When W$_{2}$ReFeB$_{3}$ (space group Cmcm, #63) is calculated with DFT (r2SCAN), the density ρ is 14.96 g cm⁻³, the signed distance to the hull of all other phases (positive above) is 71 meV atom⁻¹, the E$_{coh}$ is 6.95 eV atom⁻¹ and the electronic density of states at the Fermi level N(E$_{F}$) is 0.43 per eV per atom.

We ran r2SCAN+rVV10 on RhCuAl$_{2}$ (space group Fm-3m, #225) and found that its atomic volume is 13.1 Å^3/atom.

When Sc$_{6}$As$_{5}$S (space group C2/m, #12) is calculated with RPBE, the E$_{ads}$(H) from RPBE is 0.91 eV, the adsorption energy of OH calculated with the RPBE functional is -0.56 eV and the RPBE adsorption energy difference ΔE_H − ΔE_OH is 1.47 eV.

When Ba3La5Ga12 (space group R-3m) is calculated with r2SCAN+rVV10, the E$_{form}$ is -0.70 eV atom⁻¹.